Calculated properties

1. monoclinic Sc3SiTe2 (space group C2/m, no. 12), substitutional germanium on the silicon site, 1 in every 6 substituted: PET-OMAD-S (machine-learned potential) substitution energy -0.4 eV
2. SC16 GaAs, substitutional iridium on the gallium site, 1 in every 16 substituted: GGA-PBEsol substitution energy 1.2 eV
3. chalcopyrite InCuSe2 (space group I-42d, no. 122), substitutional iridium on the indium site, 1 in every 8 substituted: PET-MAD-S 1.6 (machine-learned potential) substitution energy 2.9 eV
4. Cu3Au-type Cu3Pd, substitutional ruthenium on the palladium site, 1 in every 8 substituted: HSE substitution energy 2.2 eV
5. Ca3Mg4Ge4 (space group C2/m), Sb substituting for Ge (6-fold site), 1 in 12: GGA-PBEsol substitution energy -0.1 eV
6. orthorhombic CdGa2O4 (cadmium gallium oxide) (space group Ama2, no. 40), substitutional fluorine on the oxygen site (site 1 of 3), 1 in every 24 substituted: HSE (remark: doubtful: it includes the strain energy of another functional's geometry) substitution energy -0.2 eV
7. AgAlTe2 (space group I-42d), Fe substituting for Al, 1 in 8: GGA-PBEsol substitution energy 1.9 eV
8. trigonal KRhTe2 (potassium rhodium telluride) (space group P-3m1, no. 164), substitutional ruthenium on the rhodium site, 1 in every 9 substituted: r2SCAN+rVV10 (remark: doubtful: it includes the strain energy of another functional's geometry) substitution energy 1.2 eV